DFT results

SnPtS2Te2 (space group Imm2) by HSE06 (remark: doubtful) -> theoretical direct gap Eg,dir 0.259 eV
RbGaPH (space group P3m1), (11-20) surface plane, 5.9 Å thin film by HSE06 -> theoretical direct gap Eg,dir 2.042 eV
InAl3N2P2 (space group P3m1), (11-20) surface plane, 8.8 Å thin film by SOGGA -> theoretical direct gap Eg,dir 0.500 eV
LaZrSbO6 (space group P312), (11-20) surface plane, 8.1 Å thin film by HSE06 -> theoretical direct gap Eg,dir 4.287 eV
RbCl2F (space group Cm), (010) surface plane, 9.2 Å thin film by LDA -> theoretical direct gap Eg,dir 2.407 eV
SrS3 (space group Aea2) by v2-sregTM -> theoretical direct gap Eg,dir 1.283 eV
TiS2I2 (space group C2/m), sheet, 3-layer-thick film by LDA -> theoretical direct gap Eg,dir 0.712 eV
Hf2Zr2SnS10 (space group C2/m) by rVV10 -> theoretical direct gap Eg,dir 1.012 eV
barite-type TlO4Cl by TASK -> theoretical direct gap Eg,dir 7.241 eV
KNa2Sb, (110) film, around 8 Å in thickness by HISS+SOC -> theoretical direct gap Eg,dir 0.688 eV
YInSe3 (space group P21/m), (100) surface, 20.9 Å film by PBEsol -> theoretical direct gap Eg,dir 1.549 eV
RbGaSbH (space group P3m1), (11-20) surface plane, 4.4 Å thin film by HISS -> theoretical direct gap Eg,dir 2.014 eV
AgInTe2 (space group Pna21) by HSE06 -> theoretical direct gap Eg,dir 1.068 eV; vs experimental value: AgInTe2 (I-42d): smallest direct gap = 1.12 eV (300 K, absorption)
MgGa2SiAs4 (space group I-42m) by SCAN -> theoretical direct gap Eg,dir 1.098 eV
CsRbBi2S4 (space group C2), (100) surface, 11.8 Å film by mBEEF -> theoretical direct gap Eg,dir 2.262 eV
RbNa4I5 (space group C2/m), (010) surface, 9.3 Å film by PBEsol -> theoretical direct gap Eg,dir 3.300 eV